DFT results

With DFT-r2SCAN, we obtain for an In atom (bonded to 5 O; 3.04 Å from the defect) at interstitial H (charge -1; as a hydroxyl; nearest metals Ga at 2.3 Å, In at 2.4 Å, Ga at 2.4 Å, Ga at 2.6 Å and In at 3.0 Å) in amorphous-phase InGaZnO4 (remark: such values missed their lab check, which had only other elements; a learned potential made the glass; metals trap two of the electrons, and in HSE06 such forms are almost never as stable as charge +1; includes a lasting rearrangement of the glass) a ¹¹⁵In NMR quadrupolar coupling parameter C_Q of -173 MHz and a η (EFG) of 0.85.